Calculated properties

Compound, Space group, Case, Functional, Remark, Result
(0001) face of SiC (4H polytype) bearing one OH per uppermost Si atom, -, "Al atom (bonded to 3 Cl, and to 3 O of the surface) of intact adsorbed AlCl3, surface coverage 1.02 nm⁻²", r2SCAN ΔSCF on r2SCAN+rVV10 geometries, "its lab check passed, but had no case like this; an idealized termination; its calibration, in a metal, may not carry over", Al 2p3/2 XPS peak position on a binding-energy scale zeroed at the adsorbate-free surface's vacuum level and calibrated with one measured line 79.80 eV
Cu substituting for Si at the coincidence interface of tetragonal MoSi2(110) with Ti-terminated TiN(111), -, "most open Si site substituted (one solute per 0.71 nm²), 4:9 commensurate cells, misorientation 0.1°, TiN strains 0.9% and 0.6%", DFT (r2SCAN), "not checked against measurements; an idealized interface, with no sites tried inside the TiN", segregation energy from substitutional solution in the MoSi2 bulk (negative when the solute is bound) -0.47 eV
bcc Mo(100) after random deposition of 8.2 F atoms/nm² and subsequent annealing, -, "average of 2 samples, 159 Å² surface supercell", DFT (r2SCAN), not checked against measurements; the bare face reconstructs in this cell, share of surface-reflected electrons that conserve k∥ 0.61; interband share of electron reflection 0.40
amorphous In2O3 (a-In2O3), -, "In atom (neighbours O at 2.11, 2.14, 2.14, 2.16 and 2.43 Å; H at 1.89 Å; nearest metal In at 3.23 Å; 1.89 Å from the defect) at interstitial H (charge -1; as H on metal; nearest metals In at 1.9 Å, In at 1.9 Å, In at 2.6 Å, In at 2.6 Å and In at 3.8 Å)", HSE06 ΔSCF on r2SCAN geometries, "not checked against measurements; a learned potential made the glass; usually not the lowest form at this charge; without the cell's charged background, about 0.2 eV higher per unit of positive charge", XPS chemical shift ΔEb of the In 3d level relative to its mean in the defect-free film -0.29 eV
monoclinic hafnium(IV) oxide, #14, "Ta interstitial (Ta_i), total magnetic moment 0 μB for q = +5 and 1 μB for q = +4", HISS, "the same atoms are lower as another defect; an unsure charge correction; such barriers missed their lab check, and real ones can be far lower", "electron capture barrier Eb (classical, CCD, initial charge state q = +5) 2.14 eV; Marcus barrier for electron capture in charge state +5 2.05 eV"
gas-phase dissociation Ge(OH)(OtBu)⁺ → Ge(OH) + OtBu⁺ (rearranged), -, -, ωB97M-V//ωB97X-D3(BJ), not checked against measurements, dissociation energy D_0 0.81 eV
Zn/Si co-substituted wurtzite Al0.75Sc0.25N with cation-site fractions of 8.33% Zn and 8.33% Si, -, "no applied stress, one SQS realization with cell contents Al28Sc12Si4Zn4N48", r2SCAN+rVV10, -, V per cation 22.44 Å³; lattice parameter ratio c/a 1.556; u_avg (wurtzite internal parameter) 0.3903
beta-trisilicon tetranitride, #176, "Rh interstitial (Rh_i), total magnetic moment 1 μB for q = +2 and 2 μB for q = +1", HISS, this method missed its lab check, E(+2/+1) - E_VBM 0.84 eV; E_CBM - E(+2/+1) 5.79 eV
gas-phase reaction Al(CH2CHCH2)Cl2 → Al(CH2CHCH2)Cl + Cl, -, -, rev-vdW-DF2//PBE0-D3(BJ), not checked against measurements, reaction enthalpy ΔrH at T = 298 K 456.2 kJ mol⁻¹
"GeH2(GeH3)-GeH3/H2O etch reaction (germanium cluster model, Ge-Ge bond breaking, HF-assisted, aqueous)", -, "3 added explicit waters, c(etchant) = 1 mol/L, direct no-adduct path instead of the lowest path located", r2SCAN-D4/SMD//B3LYP-D4, "this method missed its lab check; rough, as a constrained structure stands in for a saddle; ωB97M-V's barriers for Ge and SiGe are far above those from measured etch rates", Gibbs free energy barrier at 25 °C (largest rise from the reactants or any preceding minimum) 176.6 kJ mol⁻¹
gaseous pentaethoxotantalum (Ta(OEt)5), -, "Ta atom (bonded to 5 O), single molecule in vacuum", r2SCAN on r2SCAN+rVV10 geometries, -, "ground-state Bader charge of Ta 2.86 e; Q_Bader of Ta (final state, incl. core-hole charge) 2.72 e"
ScF3(100) at its fivefold site, -, "reaction Sc(PMe3)2* + 3 F* → Sc vacancy + ScF3(PMe3)2(g) at a top Sc atom (originally bonded to 5 F), 1.62 nm² cell", RPBE//r2SCAN+rVV10, not checked against measurements; a state may be metastable; includes a rearrangement of the surface; the vacancy's form may be peculiar to r2SCAN+rVV10, energy required for desorption of the etch product 1.41 eV
a-InGaZnO4 at a low density of 5.24 g/cm³, -, "Zn atom (bonded to 5 O at 2.01 to 2.13 Å), melt-quench model no. 4, without defects", HSE06 on r2SCAN geometries, such values missed their lab check; a learned potential made the glass, ⁶⁷Zn quadrupolar coupling constant C_Q 22.7 MHz
a single Ir adatom at an A step (with a square microfacet) of Ir(111), -, -, RPBE, the same calculation in r2SCAN+rVV10 missed its lab check on barriers, "Ea for hopping on the upper terrace 0.374 eV; Ea for hopping along the step foot 1.137 eV; step-down diffusion barrier via the hopping mechanism, relative to the upper-edge site 0.417 eV; Ehrlich-Schwoebel (ES) barrier, hopping mechanism, as descent saddle minus terrace saddle -0.344 eV; step-edge exchange barrier for downward transport, referenced to the adatom at the upper edge 0.431 eV; additional step-edge barrier for exchange descent, taken as descent saddle energy minus terrace saddle energy -0.330 eV"
In-doped wurtzite GaN with In on 8.33% of cation sites, -, "film orientation (0001), 0% biaxial strain, single quasi-random Ga44In4N48 supercell, mono-domain", DFT (r2SCAN), not checked against measurements, elastic stiffness C11 344 GPa; elastic stiffness C12 130 GPa; elastic stiffness C13 95 GPa; elastic stiffness C33 377 GPa; elastic stiffness C44 92 GPa
SiCl4 on unpassivated In0.5Ga0.5As(110), -, 0.69 intact molecules per nm², RPA+rSE@PBEsol//r2SCAN+rVV10, "not checked against measurements; the alloy is an ordered stand-in; at best metastable, as a reacted form is lower in r2SCAN+rVV10", binding energy to the surface (negative if bound) -0.48 eV
the gas-phase dissociative electron attachment e⁻ + CF3CH=CF2 → CF3CCF2 + H⁻, -, "parent molecule: 1,1,3,3,3-pentafluoropropene", CCSD(T)//ωB97X-D3(BJ), not checked against measurements, thermochemical threshold at 0 K 4.35 eV
OBO/Ru(10-15) adsorption system, -, -, rev-vdW-DF2, -, net Bader charge of the adsorbate -0.91 e; Δφ on adsorption at 1.35 nm² per adsorbate 0.23 eV; maximum harmonic vibrational wavenumber of the adsorbate 1313 cm⁻¹
a-SiO2 (4.1 OH/nm²), -, "tetrakis(tert-butoxo)hafnium adsorbed on a full inhibitor layer of trimethoxy(propyl)silane (bound by Si(nPr)(OMe)3 + H* → SiC5H13O2* + CH4O; 2.8 per nm²), supercell area 1.45 nm², p_gas = 10 Pa", transition-state theory on r2SCAN+rVV10, not checked against measurements; one patch of a glass that a learned potential made; the slab has a lower form; with estimated vibrations, "log10 of the equilibrium site occupancy (fraction of sites) by the intact molecule at 250 °C, neglecting reactions -9.4"
"Cu2O(100) surface bearing 5.6 bridging OH groups per nm², representing the native oxide of copper", -, "reaction Hf(OtBu)4 → Hf(OtBu)3* + OtBu* (with further changes of bonds; Hf(OtBu)4 = tetrakis(tert-butoxo)hafnium), 1.43 nm² supercell", HSE06-D3(BJ)//r2SCAN+rVV10, r2SCAN+rVV10 missed its lab check on barriers; crowded by its periodic images; includes a rearrangement of the surface, ΔE‡ (from the adsorbed state) 0.66 eV
SrZn5, #62, "r²SCAN geometry, b < c < a setting", LAK + Boltzmann transport with a constant mean free path, not checked against measurements, "Δρ⊥/ρ0 (orbital, averaged over three axes, Bλ = 100 T·nm) 5.6 %; Δρ⊥/ρ0 (orbital, averaged over three axes, Bλ = 1000 T·nm) 94 %; longitudinal orbital magnetoresistance Δρ/ρ at Bℓ = 100 T nm, averaged over three axes 3.1 %; longitudinal orbital magnetoresistance Δρ/ρ at Bℓ = 1000 T nm, averaged over three axes 38 %"
"dissociative electron ionisation of an isolated LuS molecule (products: Lu, S⁺, 2 e⁻)", -, -, ωB97M-V//ωB97X-D3(BJ), "not checked against measurements; includes a large, rough spin-orbit shift; an atom's spin-orbit lowering may be too small", thermochemical threshold at 0 K 15.37 eV
aluminum(III) oxide, #167, "corundum-type, [0001] tensile loading, remaining stresses kept at zero", DFT (r2SCAN), -, minimum acoustic wave modulus ρv_min² (10% strain in tension) 53.0 GPa; minimum acoustic wave modulus ρv_min² (12.5% strain in tension) 24.6 GPa
gaseous GeBr4, -, -, PBE0-D3(BJ), -, "R(Ge-Br), central atom-ligand 2.275 angstrom; intrinsic atomic orbital partial charge on the central germanium 0.75 e; net Bader charge on the Ge center 1.60 e"